Calculated properties

formula; symmetry; case; functional; remark; result
C2ClNO; P-1, triclinic; at 1.5 gigapascals; rev-vdW-DF2; doubtful; directional harmonic mean hole mass ⟨1/m_h*⟩⁻¹ 3.698 m_e
HfZrTi2O8; Cm, monoclinic; (001)-plane biaxial strain: -2.4%; r2SCAN; -; "directional harmonic mean hole mass ⟨1/m_h*⟩⁻¹ 1.817 m_e; E(ε) − E(0) 11.15 meV atom⁻¹; mean in-plane stress (negative in compression) -4.911 GPa"
Ca2ZnWO6; I4/m, tetragonal; at the lattice parameters of Sr2ZnWO6; PBEsol; doubtful; directional harmonic mean hole mass ⟨1/m_h*⟩⁻¹ 6.503 m_e
B7As3Sb4; R3, rhombohedral; -3.6% biaxial strain in (0001), no Poisson relaxation; r2SCAN; -; "directional harmonic mean hole mass ⟨1/m_h*⟩⁻¹ 0.229 m_e; mean in-plane stress (negative in compression) -13.68 GPa"
C14H12O8S4; P-1, triclinic; +3.6% strain along [100], no Poisson relaxation; rVV10; -; "directional harmonic mean hole mass ⟨1/m_h*⟩⁻¹ 2.240 m_e; E(ε) − E(0) 1.395 meV atom⁻¹; longitudinal stress in uniaxial tension (+) or compression (−) 1.030 GPa"
Ag2SrCaMg2Si2N6; C2, monoclinic; -; PBEsol; -; directional harmonic mean hole mass ⟨1/m_h*⟩⁻¹ 1.340 m_e
Pb2OF2; P42/nmc, tetragonal; -; r2SCAN; doubtful; directional harmonic mean hole mass ⟨1/m_h*⟩⁻¹ 3.073 m_e
LiCd2InTe4; I-42m, tetragonal; -; PBEsol+D3(BJ); -; directional harmonic mean hole mass ⟨1/m_h*⟩⁻¹ 0.253 m_e
KIn3I4; Cmmm, orthorhombic; -; r²SCAN-L; doubtful; directional harmonic mean hole mass ⟨1/m_h*⟩⁻¹ 0.302 m_e
Mg3Cd2ZnTe6; P3m1, trigonal; -; r2SCAN; -; "directional harmonic mean hole mass ⟨1/m_h*⟩⁻¹ 0.393 m_e; G_VRH 14.57 GPa; Hill-averaged Young's modulus 38.99 GPa; elastic stiffness constant C11 60.14 GPa; elastic stiffness constant C12 31.86 GPa"
BiSCl; Pnma, orthorhombic; at the lattice parameters of BiSBr; AM05; -; directional harmonic mean hole mass ⟨1/m_h*⟩⁻¹ 0.949 m_e
scheelite-type CaMoO4; -; (100)-plane biaxial strain: +0.8%; BEEF-vdW; -; "directional harmonic mean hole mass ⟨1/m_h*⟩⁻¹ 2.435 m_e; E(ε) − E(0) 0.487 meV atom⁻¹; mean in-plane stress (negative in compression) 0.952 GPa"